Computed values

ilmenite-type CuVO3 (R-3) by r2SCAN+U → elastic modulus 103 GPa
monoclinic NaLiHgZnGa2S6 (C2) by HSE06 hybrid DFT → volume 22.1 Å³ per atom
tetragonal CdIn2GeP4(1 0 2) surface (I-42m) by r2SCAN+rVV10 → E_vac − E_VBM 5.45 eV
calcium-ferrite-type CaGa2O4 by r2SCAN meta-GGA → shallow-donor binding energy in the hydrogenic effective-mass approximation 26.0 meV, effective Bohr radius of a hydrogenic donor 18.8 angstrom, static permittivity ε_s in the screened Coulomb potential of a point charge 14.6
Au4Al3 (I4/mmm) by r2SCAN meta-GGA → modulus of elasticity in shear 36 GPa, elastic modulus 98 GPa
K6MgTa2(PO4)6 (P-3), (0001) surface by band alignment in G0W0 (on r2SCAN's bands) → G0W0 ionization potential of the most stable surface 7.43 eV, EA (G0W0, most stable surface) 0.54 eV
rhombohedral LiLaTe2 (R-3m) by r2SCAN+rVV10 → modulus of elasticity in shear 17 GPa, elastic modulus 43 GPa
rhombohedral Sc15VRu8OsPt7(21-34) surface (R3m) by DFT (PBEsol) → specific surface energy 2.15 J m-2
rhombohedral KYS2(0001) surface (R-3m) by r2SCAN+rVV10 → specific surface energy 0.69 J m-2
wurtz-stannite AgCd2GaS4 by r2SCAN meta-GGA → formation energy -0.72 eV atom⁻¹
monoclinic SiS (P21/c) by HSE06+D3 → volume 21.3 Å³ per atom
orthorhombic BiAlO3 (Pcca) by r2SCAN meta-GGA → volume 13.3 Å³ per atom
trigonal Mg5Sc10HfZrTe21Se3 (P3m1), NSP calculation by r2SCAN+rVV10 → volume 30.7 Å³ per atom
monoclinic In2Al4As6H (C2) by r2SCAN+rVV10 → magnetic moment per atom 0.00 Bohr magnetons per atom
rhombohedral CaZr12C8O8 (R-3m) by r2SCAN meta-GGA → magnetic moment per atom 0.00 Bohr magnetons per atom
tetragonal ZnPtSe2 (P42/mmc) by r2SCAN+rVV10 → K_0 89 GPa
tetragonal Mg2Ni2Zn(0 0 1) surface (I4/mmm), sites: 2 by RPA, on RPBE's structures → H adsorption energy (RPA) -0.17 eV, RPA adsorption energy of CO -0.40 eV, RPA adsorption energy of H relative to that of CO 0.24 eV
triclinic BaNi2Pt6HgSi8 (P1) by DFT (PBEsol) → K_0 135 GPa
U2V2O11 (P21/c) by r2SCAN meta-GGA → mass per unit volume 5.18 g/cm³, signed distance to the hull of all other phases (positive above) 11 meV/atom, cohesive energy of the solid 6.33 eV atom⁻¹; vs expt.: U2V2O11 (monoclinic): density 5.6 g/cm³ (experimental density)
V3Ni10Cu5Pb2 (Amm2) by r2SCAN meta-GGA → magnetic moment per atom 0.00 Bohr magnetons per atom
monoclinic Mg3Zn12GeF32(1 0 0) surface (C2) by r2SCAN+rVV10 → specific surface energy 0.82 J m-2
tetragonal ZnBeTe2(1 1 0) surface (I-42d), slab: large by the study of adsorption in HSE06+D4 (starting from r2SCAN+rVV10's structures) → energy of adsorption of CO from the D4-corrected HSE06 hybrid functional -0.86 eV
trigonal Nb6Si2O11 (P-3m1) by HSE06 hybrid DFT → theoretical band gap 0.77 eV
orthorhombic MgNiSiO4 (Imma) by HSE06 hybrid DFT → theoretical band gap 5.09 eV